{"compound": "α-cristobalite SiO2(101) with 4.9 single silanols per nm²", "system": "etch step (*O)3SiF + F2(g) → (*O)2SiF2 + *OF (F2 breaking the Si-O back bond), 1.63 nm² cell", "method": "rev-vdW-DF2//r2SCAN+rVV10", "remark": "not checked against measurements", "initial-state adsorption energy E_ads (negative values indicate binding) [eV]": -0.22, "E(product) − E(separated reactants) [eV]": -1.21}
{"compound": "slab of Si(110) whose top-layer atoms are each capped with one H", "system": "etch step (*Si)(*SiH)2SiH + NH3(g) → (*Si)(*SiH)SiH(NH2) + *SiH2 (NH3 breaking the Si-Si chain bond), 1.25 nm² cell", "method": "r2SCAN+rVV10", "remark": "not checked against measurements", "binding energy of the reactant to the surface (negative if bound) [eV]": -0.16, "E(product) − E(separated reactants) [eV]": 0.61}